YScCTe (11-20) [P63mc], d_slab = 3.7 Å; HSE06; calculated smallest direct gap: 2.323 eV
Pb2SnSeTe2 (11-20) [P3m1], d_slab = 4.4 Å; HISS+SOC; calculated smallest direct gap: 1.530 eV